Computed values

| Crystal | Symmetry | Theory | Result | expt. |
|---|---|---|---|---|
| cassiterite (tin(IV) oxide) | - | r2SCAN meta-GGA | ion-clamped dielectric constant 4.12; min. optical phonon freq. (Γ point) 120 1/cm; top of the phonon spectrum at Γ with the LO–TO correction applied 764 1/cm | electronic permittivity 3.9 (rutile) |
| LuPO4 | P6222 | r2SCAN meta-GGA | ion-clamped dielectric constant 2.81; min. optical phonon freq. (Γ point) 41 1/cm; top of the phonon spectrum at Γ with the LO–TO correction applied 1185 1/cm | - |
| strontium dialuminate | C2/c | r2SCAN meta-GGA | ion-clamped dielectric constant 2.66; min. optical phonon freq. (Γ point) 100 1/cm; top of the phonon spectrum at Γ with the LO–TO correction applied 1016 1/cm | - |
| ordered Mg₀.₁₂₅Zn₀.₈₇₅Se | F4̄3m | r²SCANh | ion-clamped dielectric constant 5.78; min. optical phonon freq. (Γ point) 55 1/cm; top of the phonon spectrum at Γ with the LO–TO correction applied 321 1/cm | - |
| LiAl2TaN4 | Pmn21 | r2SCAN meta-GGA | ion-clamped dielectric constant 4.89; min. optical phonon freq. (Γ point) 136 1/cm; top of the phonon spectrum at Γ with the LO–TO correction applied 926 1/cm; average frequency ω_avg of the polar lattice vibrations 547 1/cm | - |
| Tl₃In₃Se₂S₄ | C2/m | r2SCAN meta-GGA | ion-clamped dielectric constant 9.48; lowest optical phonon frequency 23 1/cm; top of the phonon spectrum at Γ with the LO–TO correction applied 268 1/cm; refractive index for light polarised along the slowest principal axis 3.34; average In BEC 4.12 e | - |
| ordered W₀.₅Mo₀.₅O₃ | P1̄ | r²SCAN+U | ion-clamped dielectric constant 5.39; min. optical phonon freq. (Γ point) 65 1/cm; top of the phonon spectrum at Γ with the LO–TO correction applied 1047 1/cm; frequency of the softest polar mode 132 1/cm; birefringence Δn at zero frequency 4.01 | - |
| NaAuGa2S4 | Cm | r²SCANh | ion-clamped dielectric constant 4.72; min. optical phonon freq. (Γ point) 59 1/cm; top of the phonon spectrum at Γ with the LO–TO correction applied 412 1/cm | - |
| Si₁₄CP₁₂H₄ | Cm | r2SCAN meta-GGA | ion-clamped dielectric constant 6.90; min. optical phonon freq. (Γ point) 16 1/cm; top of the phonon spectrum at Γ with the LO–TO correction applied 3154 1/cm; reciprocal effective permittivity for polarons (1/ε∞ − 1/ε0) 0.0124 | - |
| LiCaCuSiS₄ | Pc | r2SCAN meta-GGA | ion-clamped dielectric constant 5.00; min. optical phonon freq. (Γ point) 64 1/cm; top of the phonon spectrum at Γ with the LO–TO correction applied 566 1/cm | - |
| ordered KTa₀.₂₅Nb₀.₇₅O₂F₂ | P2/c | r²SCANh | ion-clamped dielectric constant 3.03; min. optical phonon freq. (Γ point) 29 1/cm; top of the phonon spectrum at Γ with the LO–TO correction applied 908 1/cm | - |
| Ba₆Hf₅TiO₁₈ | Cmmm | r2SCAN meta-GGA | ion-clamped dielectric constant 4.56; lowest optical phonon frequency -18 1/cm; top of the phonon spectrum at Γ with the LO–TO correction applied 817 1/cm | - |